PBE+D3(BJ) run on monoclinic Sb4SeS3Te2 in Pm finished: density = 5.703 g/cm³, mean distance to the nearest neighbour = 2.735 Å, lattice constant a = 7.016 Å, lattice constant b = 4.037 Å, lattice constant c = 9.708 Å, β of the conventional cell = 103.8 °
GGA-PBEsol run on ZnCd4HgS6 in Pm finished: density = 5.257 g/cm³, mean distance to the nearest neighbour = 2.458 Å, lattice constant a = 7.062 Å, lattice constant b = 4.064 Å, lattice constant c = 9.993 Å, β of the conventional cell = 90.16 °
GGA-PBEsol run on orthorhombic ordered Ta0.6Nb0.4Si in Immm finished: density = 8.698 g/cm³, mean distance to the nearest neighbour = 2.548 Å, lattice constant a = 3.613 Å, lattice constant b = 5.101 Å, lattice constant c = 18.01 Å, mean distance from Si to its 6 nearest neighbours = 2.551 Å
GGA-PBE run on orthorhombic CsRbSnBrCl5 in Imm2 finished: density = 3.251 g/cm³, mean distance to the nearest neighbour = 2.780 Å, lattice constant a = 7.535 Å, lattice constant b = 7.603 Å, lattice constant c = 10.60 Å, mean distance from Br to its nearest neighbour = 2.635 Å
GGA-PBEsol run on tetragonal ZnAlGaSe4 (zinc aluminum gallium selenide) in I-4 finished: density = 4.815 g/cm³, mean distance to the nearest neighbour = 2.415 Å, lattice constant a = 5.504 Å, lattice constant c = 10.88 Å, mean distance from Al to its 4 nearest neighbours = 2.407 Å, mean distance from Ga to its 4 nearest neighbours = 2.423 Å
GGA-PBEsol run on monoclinic Sn2GeSiO8 in P2/m finished: density = 6.222 g/cm³, mean distance to the nearest neighbour = 1.886 Å, lattice constant a = 4.545 Å, lattice constant b = 3.006 Å, lattice constant c = 9.106 Å, β of the conventional cell = 91.22 °
GGA-PBE run on cubic Zr4GeC3 in P-43m finished: density = 5.189 g/cm³, mean distance to the nearest neighbour = 2.276 Å, lattice constant a = 5.331 Å, mean distance from Zr to its 4 nearest neighbours = 2.320 Å
GGA-PBEsol run on cubic ordered Al0.75Ga0.25N in P-43m finished: density = 4.011 g/cm³, mean distance to the nearest neighbour = 1.902 Å, mean distance from Ga to its 4 nearest neighbours = 1.949 Å, mean distance from Al to its 4 nearest neighbours = 1.895 Å